formula  symmetry  theory  theoretical band gap [eV]
CdZnV<sub>4</sub>O<sub>8</sub>  I-4  HSE06  2.83
PbSnSeS  Pmn2<sub>1</sub>  HSE06  1.22